Simulation summary

DFT-PBEsol run on PrSn2 (Cmmm), (100) surface, 4.5 Å film finished: magnetic moment = 0.95 μB per atom
DFT-r2SCAN run on InAl3P4 (Pmm2) finished: shear modulus (Hill average) = 47.16 GPa, Young's modulus (Hill average) = 119.4 GPa, Poisson's ratio (Hill average) = 0.266, Vickers hardness (empirical estimate) = 7.121 GPa, longitudinal speed of sound in a polycrystal = 6.948 km/s, transverse speed of sound in a polycrystal = 3.923 km/s
DFT-PBEsol run on SbGaO2S (#99) finished: volume = 15.3 Å³ per atom
DFT-r2SCAN run on Ca2RuGa3 intermetallic (#194) finished: volume = 19.1 Å³ per atom
DFT-r2SCAN run on VSr3Si2O8 (#164), As_Si defect, substitution level 1/6 finished: net spin moment of the cell = 8 μB, largest spin moment on one atom = 2.134 μB
DFT-r2SCAN run on Sc3Pd2Zn3 intermetallic (#189), neutral V_Sc defect, relative to the pure elements, supercell of 24 atoms finished: formation energy = 2.54 eV
r2SCAN+D3(BJ) run on palladium nickel selenide Pd3NiSe8 (#12), Cl_Se defect (site 2 of 3), substitution level 1/24 finished: substitution energy = -0.33 eV
DFT-HSE06 run on strontium magnesium titanium oxide SrMg2Ti2O7 (#44) finished: computed widest gap near the Fermi level = 3.772 eV, computed gap between filled and empty levels = 3.772 eV